According to G0W0@ωB97X-D3(BJ)//ωB97X-D3(BJ), gaseous Ge(OH)(Me-amd) (name: (N,N'-dimethylacetamidinato)(hydroxo)germanium) has a vertical ionization energy from occupied level 13 (counted from the HOMO, degenerate levels as one) of 16.1 eV, a vertical ionization energy from occupied level 14 (counted from the HOMO, degenerate levels as one) of 16.1 eV, a vertical ionization energy from occupied level 15 (counted from the HOMO, degenerate levels as one) of 16.6 eV, a vertical ionization energy from occupied level 16 (counted from the HOMO, degenerate levels as one) of 17.0 eV and a vertical ionization energy from occupied level 17 (counted from the HOMO, degenerate levels as one) of 18.1 eV.

According to harmonic transition-state theory on rev-vdW-DF2, the reaction Ru(C2H5)Cp(CO)2* → Ru(cyclo[CCHCHCHCH])(C2H5)(CO)2* + H* on Ru(10-15) precovered with 4.1 C2H5 per nm² (simulation cell of 1.69 nm² in the surface plane) (remark: this method missed its lab check on clean surfaces' barriers; the barrier may be far too high, as the path may not begin at the reactant's lowest pose; any barrier to entering the layer is left out; may be too fast, as any rise to the separated fragments isn't counted) has a log10 of the reactive sticking probability at 300 °C, assuming no blocking by the layer of 0.0.

According to r2SCAN on HSE06 geometries, the nitrogen–magnesium complex (N<sub>O</sub>–Mg<sub>Al</sub>) in alpha-Al<sub>2</sub>O<sub>3</sub> (space group R-3c) (charge +3, spin 1/2, about C1 symmetry, nucleus: Al with 6 O at 1.79 to 2.15 Å, 2.56 Å from the atom with the most spin) (remark: the isotropic part lacks core polarization) has a ²⁷Al isotropic hyperfine coupling constant of 2.87 MHz and an axial part b of the aluminum-27 hyperfine interaction (A∥ = A<sub>iso</sub> + 2b) of 1.37 MHz.

According to r2SCAN+rVV10, a surface O atom (bonded to 2 Zr, and to Br of the adsorbate; 0.1 Å above the adsorbate-free surface's top heavy atom) beside reacted Br2 (split into Br (on Zr) and Br (on O and Zr)) on ZrO<sub>2</sub>(-111) (monoclinic, clean surface) (adsorbate coverage of 0.75 per nm²) (remark: other products may be lower) has a bonded O–Zr distance of 2.26 angstrom and an O(surface)-Br(adsorbate) bond distance of 1.85 angstrom.

At the r2SCAN+rVV10 level, 12.5 cat% La-doped polar orthorhombic HfO<sub>2</sub> (Pca21) with charge-compensating vacancies on 3.12% of the oxygen sites and dopants sequentially filling neighboring cation layers perpendicular to the c axis (zero stress, Hf<sub>28</sub>La<sub>4</sub>O<sub>62</sub> supercell, lowest-energy unconstrained polarization switching path found for 32 formula units) (remark: not checked against measurements; the polar phase is strongly distorted) shows an energy barrier to polarisation reversal, ΔE<sub>b</sub> of 104.8 meV per formula unit.

According to BEEF-vdW on rescaled rev-vdW-DF2 geometries, outward migration of hydrogen at the Rh(211) stepped surface (7 H* per cell, areal density 9.9 nm⁻², weakest-binding H emerging from its minimum-energy site ≤ 2.15 Å deep to its minimum-energy surface site, other H* staying adsorbed) (remark: not checked against measurements; the saddle leads to a state with another adatom moved) has an overall activation energy (no ZPE) of 0.16 eV.

According to HSE06 on r2SCAN geometries, a Zn atom (bonded to 4 O; 3.91 Å from the defect) at interstitial H (charge -1; as H on metal; nearest metals Ga at 1.6 Å, Ga at 1.8 Å, Ga at 2.8 Å, In at 3.0 Å and Ga at 3.2 Å) in amorphous In-Ga-Zn-O (In:Ga:Zn = 1:2:1) (remark: such values missed their lab check; a learned potential made the glass; usually not the lowest form at this charge) has a ⁶⁷Zn C_Q of -18.9 MHz.

According to HSE06 ΔSCF on r2SCAN+rVV10 geometries, an F atom (bonded to Si; accepting an H bond from O) of intact adsorbed SiF2 on amorphous HfO2 with 6.7 OH per nm² (coverage 0.84 per nm²) (remark: not checked against measurements; one small patch, and a learned potential made the glass) has a ΔBE(F 1s) vs. F bonded to Si in SiF<sub>2</sub>(g) of -2.83 eV.

According to HSE06, substitutional palladium on the indium site in zinc-blende InP (spin-polarized, total moment 3 μB at charge state 0 and 2 μB at charge state -1) (remark: the spin is unsure; from an extrapolated curve; such barriers missed their lab check, and real ones can be far lower) has a classical activation energy for electron capture at charge 0, from the CC diagram of 0.35 eV.

According to PBEsol ΔSCF on r2SCAN+rVV10 geometries, an F atom (in C5HF4O2; bonded to C; one of 4 alike) of reacted hexafluoroacetylacetone (enol) (split into C5HF4O2 (on Ti), 2 × F (on Ti) and H (on Ti)) on bare Ti(0001) (coverage 0.84 per nm²) (remark: its lab check passed, but had no case like this; other products may be lower) has a F 1s BE (vs. E<sub>F</sub>, one-point calibration to experiment) of 687.92 eV.

According to r2SCAN+rVV10, a shorted MIM capacitor with a wurtzite Al<sub>0.67</sub>Sc<sub>0.33</sub>N(0001) dielectric and Pt(111) electrodes (8 cation planes thick, ordered alloy with zigzag chains of the rarer cation, fcc Pt strained to fit the film, abrupt single-domain model, polarized from bottom to top, with one added H atom in the layer of cation plane 7 from the bottom, one per 55 Å², neutral cell, planes counted from the interface that the polarization points away from) (remark: not checked against measurements) has a mean net Bader charge on the cations of cation layer 1 of 2.23 e, a mean net Bader charge on the cations of cation layer 2 of 2.23 e, a mean net Bader charge on the cations of cation layer 3 of 2.23 e, a mean net Bader charge on the cations of cation layer 4 of 2.23 e, a mean net Bader charge on the cations of cation layer 5 of 2.23 e and a mean net Bader charge on the cations of cation layer 6 of 2.23 e.

According to r2SCAN+rVV10, the isolated Mo adatom on Mg(0001) at an A step (square microfacet) (remark: the adatom is metastable, as it's lower once it enters or rearranges the surface) has a distance to the closest Mg atom at the foot of the step of 2.87 angstrom and an absolute Hirshfeld spin moment at the foot of the step of 4.12 μB.

According to r2SCAN+rVV10, F<sub>2</sub> on an otherwise clean Cu(100) surface (coverage 0.99 per nm², reacted: split into 2 × F (on Cu), 1 F-F bond opened) has a Σq_Bader over the original adsorbate atoms of -1.42 e and an adsorption-induced work function change of 0.51 eV.

According to r2SCAN+rVV10, the etch step NF3(g) → 3 F (each on 1 Si) + N (on 1 N), with the surface's Si-N parted, and Si-N and Si-N formed (NF3 breaking its N-F bond) on uncovered (0001) surface of beta-phase Si<sub>3</sub>N<sub>4</sub> (periodic slab with a lateral area of 1.50 nm²) (remark: the surface is metastable, as it has a lower form; charges from the smooth valence density) has a net charge of the gas-derived atoms from Bader analysis of the adsorbed product state of -2.24 e.

At the r2SCAN on HSE06 geometries level, the yttrium–aluminum complex (Y<sub>La</sub>–Al<sub>La</sub>) in hexagonal La<sub>2</sub>O<sub>3</sub> (space group P-3m1) (q = -1, S = 1/2, approximate Cs symmetry) shows a net spin magnetization summed over all Al sites of 0.00 electrons, a net spin magnetization summed over all La sites of 0.45 electrons, a net spin magnetization summed over all O sites of 0.44 electrons and a net spin magnetization summed over all Y sites of 0.10 electrons.

At the B2GP-PLYP-D3(BJ)//ωB97X-D3(BJ) level, the gas-phase dissociative electron attachment e⁻ + YH(tBu)2 → YH(tBu)⁻ (rearranged) + tBu (remark: not checked against measurements) shows a thermodynamic threshold (T = 0 K) of 1.71 eV.

At the r2SCAN level, Ga_Mg-doped MgZnO<sub>2</sub> (Pmc21) at 12.5% site fraction, 2.6×10²¹ Ga/cm³ (neutral dopants arranged periodically in an ordered alloy, fixed undoped r2SCAN cell, without spin-orbit interaction) (remark: the same calculation in HSE06 missed its lab check) shows a calculated dopant-induced band-gap change ΔE<sub>g</sub> between host-derived band edges of -0.226 eV.

According to r2SCAN ΔSCF on r2SCAN+rVV10 geometries, a C atom (in a molecule with no bond to the surface; bonded to 3 H and N; one of 3 alike) of intact adsorbed NMe3 on Si(100)-(2×1), with one OH and one H on each dimer, and every OH on the same side of the row (coverage 0.85 per nm²) (remark: not checked against measurements; the surface is metastable, as it has a lower form) has a core-level C 1s binding-energy shift (relative to C bonded to 3 H and N in gaseous NMe3) of -0.59 eV, an initial-state part of the C 1s shift (relative to C bonded to 3 H and N in gaseous NMe3) of 0.58 eV and a final-state (screening) part of the C 1s shift (relative to C bonded to 3 H and N in gaseous NMe3) of -1.17 eV.

At the r2SCAN on HSE06 geometries level, Pt on Ge's site in diamond-cubic Ge (space group Fd-3m) (at the measured lattice, charge +1, spin 1/2, about C3v symmetry, nucleus: Pt with 4 Ge at 2.41 Å, part of the defect and with the most spin) (remark: sensitive to the k-mesh) shows a spin density integrated over the atom's Voronoi cell of 0.231 electrons.

At the HSE06-D3(BJ)//r2SCAN+rVV10 level, the reaction PH3(g) → PH2* + H* (dissociative adsorption; PH2 goes to the In atom and H to the As atom) at two bonded surface atoms (bare In and bare As) on clean GaAs(110) (1.35 nm² cell) (remark: r2SCAN+rVV10 missed its lab check on barriers) shows a relative energy of the transition state (zero = separated reactants) of 0.66 eV and a barrier for the reverse reaction of 1.26 eV.

According to HSE06+D3(BJ) + transition-state theory with a kT/h prefactor, near-interface V_O, amorphous Al<sub>2</sub>O<sub>3</sub> on 1L WSe<sub>2</sub> (1.7 Å into the amorphous Al2O3 from interface 1, total charge +2, reaction: H in the O vacancy + H on a nearby anion → the vacancy + H2) (remark: one path at one site in one model; may include a change elsewhere in the stack; a higher saddle may be missing; more than one step, with one saddle converged; the reactants have a lower arrangement; not checked against measurements) has a log10 k<sub>f</sub> (k<sub>f</sub> in s⁻¹, ZPE-corrected) at 125 °C of -1.6 and a log10 k<sub>f</sub> (k<sub>f</sub> in s⁻¹, ZPE-corrected) at 400 °C of 4.6.

According to r2SCAN, Sn on Y's site in cubic Y2O3 (space group Ia-3) (on the Y site with 6 O neighbours at a mean 2.28 Å, net spin 0 μB at charge -1 and 1 μB at charge -2) (remark: one charge is never the lowest (negative U); such barriers missed their lab check, and real ones can be far lower) has a classical activation energy for electron capture at charge -1, from the CC diagram of 0.32 eV.

At the harmonic transition-state theory on r2SCAN+rVV10//rev-vdW-DF2 level, SiH<sub>2</sub>CH<sub>3</sub>(ads) → SiHCH<sub>3</sub>(ads) + H(ads) on C54-TiSi<sub>2</sub>(131) (Si/Ti termination, a < b < c) (remark: the same calculation in rev-vdW-DF2 missed its lab check on barriers) shows a log10 k<sub>fwd</sub> (s⁻¹) at 200 °C of 10.0, a log10 k<sub>fwd</sub> (s⁻¹) at 300 °C of 10.6, a log10 k<sub>fwd</sub> (s⁻¹) at 400 °C of 11.1 and a base-10 logarithm of the per-site reverse rate constant in s⁻¹ at 300 °C and unit coverages of 9.6.

At the HSE06-D3(BJ)//r2SCAN+rVV10 level, the etch step Cl(g) → Cl (on its neighbour Si), with none of the surface's bonds parted (the first reaction of Cl• near the Si-Si back bond of (*Ge)(*GeCl)(*Si)SiCl) on Si0.5Ge0.5(100)-(2×1), with one Cl on each dimer atom (1.22 nm² cell) (remark: this method missed its lab check on barriers; another bond may react more easily; its electronic state is in doubt; one random arrangement of the alloy; semilocal DFT tends to lower or remove radicals' barriers; the etchant has already bound at the start; the saddle may be that of another motion) shows an activation energy from the initial state of 0.07 eV.

At the r2SCAN molecular dynamics level, one impact of a neutral 5 eV F atom on clean (110)-oriented tungsten surface (incidence: normal, impact parameters: 0.87 Å (first-layer W) and 0.84 Å (W, 2.1 Å deep), slab temperature: 0 K, depth origin: topmost host atom, positive downward) (remark: one trajectory, not a mean) shows a change in potential energy ΔU at t = 1.1 fs of -1.97 eV, a change in potential energy ΔU at t = 8.3 fs of -3.30 eV, a change in potential energy ΔU at t = 15 fs of -4.29 eV, a change in potential energy ΔU at t = 22.4 fs of 2.43 eV, a change in potential energy ΔU at t = 23.7 fs of 2.14 eV and a change in potential energy ΔU at t = 32 fs of -4.42 eV.

At the LDA on PBEsol geometries level, randomly placed Mo atoms on Ir sites in Ir (space group Fm-3m) (5.8 for every 100 atomic sites of the perfect crystal) shows an electronic density of states at the Fermi energy, N(E<sub>F</sub>) of 0.86 states/(eV atom).

According to r2SCAN, an O atom (bonded to 1 In and 2 Ga; 2.81 Å from the defect) at an O vacancy with one H 2.6 Å away (charge -1; as H on metal; the missing O was bonded to 1 In, 1 Ga and 1 Zn; the metals nearest to the vacant site are In at 1.5 Å, Ga at 1.6 Å, Ga at 2.6 Å, Ga at 3.5 Å and Ga at 3.6 Å) in amorphous InGaZnO4 (remark: such values missed their lab check; a learned potential made the glass; the structure isn't a minimum in HSE06; metals trap two of the electrons, and in HSE06 such forms are almost never as stable as charge +1) has a ¹⁷O C_Q of 3.35 MHz and a quadrupole asymmetry parameter η of 0.88.

According to HSE06 on r2SCAN geometries, cubic SrTiO<sub>3</sub> (Pm-3m) containing 1.0×10²¹ cm⁻³ substitutional La on Sr sites (6.25% site fraction) (periodically doped with neutral impurities, r2SCAN cell parameters from before doping, excluding SOC) (remark: not checked against measurements; forms that distort the whole host were lower) has a free electrons per dopant of 1.

According to r2SCAN on HSE06 geometries, the hydrogen–gallium complex (H<sub>i</sub>–Ga<sub>Hf</sub>) in ordered Hf<sub>0.5</sub>Zr<sub>0.5</sub>O<sub>2</sub> (space group Pc) (polar orthorhombic phase, Hf and Zr in alternate (001) planes, charge -1, spin 1/2, about C1 symmetry, nucleus: Ga with 3 O at 1.87 to 1.99 Å and 1 H at 1.90 Å, part of the defect and with the most spin) (remark: this charge is never the stable one) has a ⁶⁹Ga quadrupole coupling constant of 31.3 MHz and a spin density integrated over the atom's Voronoi cell of 0.307 electrons.

According to HSE06, the vacancy–manganese complex (V<sub>N</sub>–Mn<sub>Ga</sub>) in α-GaN (q = +2, S = 3/2, approximate Cs symmetry) (remark: may be spin-contaminated) has a net spin magnetization summed over all Ga sites of -0.40 electrons, a net spin magnetization summed over all Mn sites of 3.71 electrons and a net spin magnetization summed over all N sites of -0.31 electrons.

At the r2SCAN level, a Ga atom (bonded to 4 O; 3.89 Å from the defect) at an O vacancy holding two H (charge +2; as one H on metal and a hydroxyl; the missing O was bonded to 4 In; nearest metals In at 2.1 Å, In at 2.3 Å, In at 2.3 Å, In at 2.6 Å and Ga at 3.5 Å) in amorphous In-Ga-Zn-O (In:Ga:Zn = 3:1:2) (remark: not checked against measurements; a learned potential made the glass; without the cell's charged background, about 0.2 eV higher per unit of positive charge; with the core hole its sign may differ) shows a Ga 1s binding energy shift without final-state effects, relative to the Ga average in the defect-free film of -0.27 eV and an initial-state ΔBE(Ga 1s) vs. the same atom without the defect of -0.07 eV.

At the ωB97X-D3(BJ) level, the post-reaction complex for the gas-phase ligand metathesis WH(O)F<sub>3</sub> + SiH<sub>4</sub> → WH<sub>2</sub>(O)F<sub>2</sub> + SiH<sub>3</sub>F (multiplicity: singlet) shows a silicon–fluorine distance for the bond that the reaction forms of 1.64 angstrom and a Mayer bond order of the new Si–F bond made by the reaction of 0.90.